Computed values

(11-20)-oriented NiCuF6 surface (R-3), 7.3 Å film by GGA-PBEsol (remark: doubtful) → magnetic moment 0.19 μB/atom
(11-20)-oriented CsCrTe2 surface (R-3m), 8.3 Å film by HSE → magnetic moment 0.75 μB/atom
(100)-oriented TaFeSi surface (Pnma), 6.1 Å film by PBEsol+SOC (remark: doubtful: the result may owe much to the strain of another method's geometry) → magnetic moment 0.28 μB/atom
(001)-oriented Ir6CoGa5 surface (Immm), 12.7 Å film by HSE → magnetic moment 0.21 μB/atom